DFT results

Ti3Pd5 (P4/mmm), In substituting for Ti (next to 9 Pd and 5 Ti), 8.33% In by PBEsol -> near-Fermi-level density of states (DOS, window half-width ≈ 0.4 eV) 0.675 states/eV per atom
As1 Ca2 Cu2 P1 (No. 187), neutral copper on the calcium site (CuCa), pure-element reservoirs, 24-atom supercell by HSE06 (remark: doubtful: it includes the strain energy of another functional's geometry) -> formation enthalpy 3.5 eV
Ba1 F12 V2 (No. 1) by PET-MAD-S 1.6+D3(BJ) (machine-learned potential) -> bulk modulus K 17 GPa
Br1 H1 Hf1 Se1 (No. 160) by rev-vdW-DF2 -> theoretical smallest direct gap 2.252 eV
C5 Ge3 Si6 Sn2 (No. 6), neutral missing silicon atom (VSi) (site 6 of 6), periodic cell with 32 atoms by r2SCAN (remark: doubtful: the result may have an error that comes from the set-up or the analysis) -> average outward breathing displacement of the defect's nearest neighbours 0.109 Å
Cl1 Pd8 Te7 (No. 164), distant dopant pair by r2SCAN -> near-Fermi-level density of states (DOS, window half-width ≈ 0.4 eV) 0.510 states/eV per atom
C2 Nb2 Zr1(100) surface (No. 71), thickness t = 8.1 Å by BEEF-vdW (remark: doubtful: it includes the strain energy of another functional's geometry) -> surface energy σ 3.2 J m⁻²
Al1 Ge1 Te3, substitutional gallium impurity at the germanium site (GaGe) in a sheet, substituted fraction x = 1/4 by LDA -> work function 5.2 eV
Cu1 Fe1 O1 (No. 129), 2D sheet, layer number N = 1 by HSE06 (remark: not the ground state) -> theoretical band gap 0.0 eV
Mo13 Ta3 (No. 38), substitutional niobium impurity at the tantalum site (NbTa) (site 1 of 2), substituted fraction x = 1/6 by HSE06 -> energy of substitution 0.2 eV
MnAg3S4 (I-42m) by PBEsol -> heat of formation -0.2 eV per atom
TiCu9 (C2/m) by r2SCAN -> density 8.604 g/cm³, average nearest-neighbor distance ⟨dNN⟩ 2.534 Å, lattice parameter a 8.107 Å, cell parameter along the b axis 3.602 Å, c lattice constant 8.192 Å, angle between the a and c axes of the conventional cell 90.69 °
S4 Se2 Zr3 (No. 164), substitutional vanadium impurity at the zirconium site (next to 6 S), 8.33% V doping by HSE06+D3(BJ) -> theoretical largest energy gap near the Fermi level 1.021 eV, theoretical gap between the highest occupied and lowest unoccupied levels 0.000 eV, net magnetic moment of the simulation cell (spin only) 1.001 μ_B, maximum local spin moment 1.519 μ_B
Ag2O3 (Fdd2) by TM -> theoretical band gap 0.6 eV
SnPtO4 (C2/m) by optB86b-vdW (remark: doubtful) -> CBM effective mass 2.09 m_e
In5AlAs3PSb2 (Pm) by PBEsol -> heat of formation -0.2 eV per atom
Hf1 Zn8 Zr3 (No. 156), neutral missing zirconium atom (VZr) (next to 1 Hf, 12 Zn and 3 Zr), periodic cell with 36 atoms by r2SCAN -> average outward breathing displacement of the defect's nearest neighbours -0.022 Å, largest host-atom relaxation distance 0.291 Å
TaSn3SSe7 (P3m1), Te substituting for S, 1 in 4 by r2SCAN+D3(BJ)-ATM -> near-Fermi-level density of states (DOS, window half-width ≈ 0.4 eV) 0.194 states/eV per atom
H1 Se2 V1 (No. 160), 2D sheet, 3L by r2SCAN+D3(BJ) -> distance between the outermost atomic planes 16.51 Å, avg. interlayer spacing 6.577 Å
Fe2 Ni3 Pt3 (No. 98), neutral missing nickel atom (VNi) (next to 4 Fe, 4 Ni and 4 Pt), pure-element reservoirs, 32-atom supercell by PBEsol -> formation enthalpy 1.7 eV
Pt2Si (P31m), Mg substituting for Si (site 1 of 2), 1 in 9 by optB88-vdW -> near-Fermi-level density of states (DOS, window half-width ≈ 0.4 eV) 0.293 states/eV per atom
As1 Sc2(100) surface (No. 129), thickness t = 11.8 Å by r2SCAN+SOC -> work function 3.4 eV
TiAl3-type Pd3In (No. 139), substitutional gold impurity at the indium site (AuIn), substituted fraction x = 1/8 by PBEsol (remark: doubtful) -> energy of substitution 1.6 eV
CaHgSn (P63mc), (10-10) surface, 12.5 Å film by r2SCAN -> average nearest-neighbor distance ⟨dNN⟩ 2.987 Å, slab thickness between the outermost nuclei 11.51 Å, smallest interatomic separation 2.866 Å
At3 Cd1 (No. 5), neutral missing astatine atom (VAt) (site 3 of 4), periodic cell with 32 atoms by HSE06 (remark: doubtful) -> theoretical largest energy gap near the Fermi level 0.977 eV
AuSnSb (Pbca) by PET-OMAD-S (machine-learned potential) -> bulk modulus K 77 GPa
Ti2Ta2CoAl7 (Imm2), neutral H interstitial, 24-atom cell, from the pure elements by HSE06 (remark: doubtful: it includes the strain energy of another functional's geometry) -> formation enthalpy 0.4 eV
I2 Mg2 Se1 (No. 164) by SevenNet-l3i5+D3(BJ) (machine-learned potential) -> bulk modulus K 21 GPa
C6 Hf1 Si4 Zr1 (No. 8) by HSE06 -> θD from the mean sound velocity 551.3 K
Nb2CuCS2 (P3m1), (11-20) surface, 6.6 Å film by HSEsol -> theoretical band gap 0.0 eV
Ca1 Li4 P2 (No. 12) by PBEsol -> average volume per atom 16 Å3/atom
Sc6 Se5 Si1 (No. 12) by HSE06 -> theoretical band gap 0.0 eV